Mg2Cd4SeTe5 [P3m1, No. 156] was studied in DFT (PBEsol), where its calculated minimum direct energy gap equals 0.609 eV.